Within r2SCAN+rVV10, the reaction C5H13O2Si* + H2 → C5H14O2Si + H* at a full inhibitor layer of trimethoxy(propyl)silane (bound by Si(nPr)(OMe)3 + H* → SiC5H13O2* + CH4O; 2.0 per nm²) on amorphous WO3 with 4.1 OH per nm² (a model of tungsten's native oxide) (1.46 nm² cell) (remark: one patch of a glass that a learned potential made; the saddle covers only part of the step) is found to have a d_TS(Si–H) of the bond formed in the reaction of 1.68 angstrom, a d_TS(H–O) of the bond formed in the reaction of 1.09 angstrom, a transition-state distance of the cleaved H-H bond of 1.21 angstrom, a Si–O separation at the saddle point for the bond that breaks of 1.78 angstrom and a lower bound on the imaginary frequency along the reaction coordinate at the transition state of 917 cm-1.

Within r2SCAN+rVV10, the reaction C6H15Si* + H2 → C6H16Si + H* at a full inhibitor layer of butyl(dimethylamino)dimethylsilane (bound by SiMe2(nBu)(NMe2) + H* → SiC6H15* + C2H7N; 2.1 per nm²) on amorphous SiO2 surface bearing 4.1 OH groups per nm² (1.45 nm² supercell) (remark: one patch of a glass that a learned potential made; the slab has a lower form) is found to have a d_TS(Si–H) of the bond formed in the reaction of 1.76 angstrom, a d_TS(H–O) of the bond formed in the reaction of 1.46 angstrom, a transition-state distance of the cleaved H-H bond of 0.86 angstrom, a Si–O separation at the saddle point for the bond that breaks of 2.27 angstrom, a lower bound on the imaginary frequency along the reaction coordinate at the transition state of 695 cm-1 and a zero-point energy correction to the transition-state energy relative to the separated reactants of 0.14 eV.